Simulation summary

We ran DFT-r2SCAN on a Ba/amorphous HfO2 gate stack (remark: a learned potential made the glass; this method failed a lab check: effective work function on HfO₂) and found that its effective metal work function is 3.30 eV.

When a Pt3Tc/amorphous SiO2 gate stack is calculated with DFT-r2SCAN (remark: a learned potential made the glass), the effective metal work function is 4.93 eV, the work function of the separated electrode is 5.14 eV and the unrelaxed interfacial separation energy per unit area is 0.617 J m⁻².

When Os on amorphous Al2O3 is calculated with DFT-r2SCAN (remark: a learned potential made the glass; this method failed a lab check: effective work function on HfO₂), the effective metal work function is 4.50 eV.

We ran DFT-r2SCAN on Co3Rh on amorphous Al2O3 (remark: a learned potential made the glass; this method failed a lab check: effective work function on HfO₂) and found that its effective metal work function is 4.59 eV.